Calculated properties

| formula | space group | case | functional | average outward movement of the atoms coordinating the defect site [angstrom] | greatest distance moved by any host atom [angstrom] |
|---|---|---|---|---|---|
| monoclinic In$_2$GaAl$_3$P$_6$ | Cm, monoclinic | neutral phosphorus vacancy (site 4 of 4), 36-atom cell | GGA-PBE | -0.201 | 0.460 |